{"compound": "C_O + F near the interface of amorphous HfO₂ on amorphous InGaZnO₄", "system": "3.1 Å into the amorphous InGaZnO4 from interface 1", "method": "HISS", "remark": "one site in one model; includes a wider rearrangement of the stack; an unsure charge correction; not checked against measurements", "dissociation energy for release of a free F atom, E_F = E_VBM of a-InGaZnO₄ [eV]": 1.16, "binding energy with respect to atomic F (positive = exothermic binding) at E_F = E_V + E_g/2 of amorphous InGaZnO₄ [eV]": 2.93, "energy required to remove the F atom to a free atom, with the Fermi level at the CBM of amorphous InGaZnO₄ [eV]": 4.71}
{"compound": "near-interface O vacancy with incorporated F in the Si₄O₅N₂/Si(001) stack", "system": "4.7 Å into the amorphous Si4O5N2 from interface 1", "method": "HISS", "remark": "one site in one model; the defect moves or rebonds away from this site; its rebonding leaves an atom further out short of a bond; not checked against measurements", "energy required to remove the F atom to a free neutral atom at fixed defect charge +1 [eV]": 6.18, "energy required to remove F as a free atom with E_F at the top of the Si valence band [eV]": 6.18, "binding energy E_b with respect to a free F atom (E_F at Si mid-gap, E_b > 0 if bound) [eV]": 6.18}
{"compound": "an O vacancy with added F near the interface of Al2O3 on 4H-SiC(0001)", "system": "0.8 Å into the amorphous Al2O3 from interface 1, the Si face, (0001), of 4H-SiC against Al2O3", "method": "HSE06 hybrid DFT", "remark": "one site in one model; a lower structure may be missing; not checked against measurements", "binding energy of F relative to the gas-phase atom (Fermi energy at the valence-band maximum of 4H-SiC, positive if favourable) [eV]": 5.48}
{"compound": "interfacial In dangling bond backed by two P and one O, with F added, in Al₂O₃ on In-terminated InP(001)", "system": "0.3 Å into the InP from interface 2, the lower cation-terminated (001) face of InP against Al2O3", "method": "HISS", "remark": "one site in one model; the defect moves or rebonds away from this site; the site was built around H, so may be tight; a lower structure may be missing; the passivant also bonds to other atoms; not checked against measurements", "E_bind(F) (relative to the isolated atom, ε_F at the VBM of InP, positive if exothermic) [eV]": 3.80, "binding energy relative to an isolated F atom with the Fermi level at midgap of InP (positive = bound) [eV]": 4.65, "binding energy with respect to free atomic fluorine for a Fermi level at the InP conduction-band edge (positive means favourable) [eV]": 5.50}
{"compound": "O dangling bond (backed by one Si) with added F near the interface of SiO2 on the polar faces of 4H-SiC", "system": "3.3 Å into the amorphous SiO2 from interface 1, the Si face, (0001), of 4H-SiC against SiO2", "method": "r2SCAN meta-GGA", "remark": "one site in one model; the site was built around H, so may be tight; a lower structure may be missing; the passivant doesn't stay bonded at the defect; the defect moves or rebonds away from this site; its depth differs with its charge; not checked against measurements", "energy required to remove the F atom to a free neutral atom at fixed defect charge -1 [eV]": 4.81, "binding energy of F relative to the gas-phase atom (Fermi energy at the valence-band maximum of 4H-SiC, positive if favourable) [eV]": 4.22, "F binding energy relative to the gas-phase atom (positive when bound, E_F midway between the VBM and CBM of 4H-SiC) [eV]": 4.81, "F removal energy referenced to the free atom at E_F = E_v + E_g of 4H-SiC (positive if bound) [eV]": 4.87}
{"compound": "C on O's site with added F near the interface of amorphous SiO2 on amorphous InGaZnO4 (model 2)", "system": "1.9 Å into the amorphous InGaZnO4 from interface 1", "method": "HISS", "remark": "one site in one model; includes a wider rearrangement of the stack; an unsure charge correction; its depth differs with its charge; not checked against measurements", "dissociation energy for release of a free F atom, E_F = E_VBM of a-InGaZnO₄ [eV]": 1.45, "binding energy with respect to atomic F (positive = exothermic binding) at E_F = E_V + E_g/2 of amorphous InGaZnO₄ [eV]": 3.23, "energy required to remove the F atom to a free atom, with the Fermi level at the CBM of amorphous InGaZnO₄ [eV]": 5.01}
{"compound": "an O vacancy with added F near the interface of orthorhombic Hf0.5Zr0.5O2(100) on amorphous SiO2", "system": "1.8 Å into the orthorhombic Hf0.5Zr0.5O2 from interface 2", "method": "HISS", "remark": "one site in one model; not checked against measurements", "energy required to remove the F atom to a free neutral atom at fixed defect charge +1 [eV]": 6.95, "binding energy (positive if bound) relative to a free F atom (Fermi level at the VBM of orthorhombic Hf0.5Zr0.5O2) [eV]": 2.54, "binding energy (positive if bound) relative to a free F atom (Fermi level at mid-gap of orthorhombic Hf0.5Zr0.5O2) [eV]": 5.76, "binding energy (positive if bound) relative to a free F atom (Fermi level at the CBM of orthorhombic Hf0.5Zr0.5O2) [eV]": 3.83}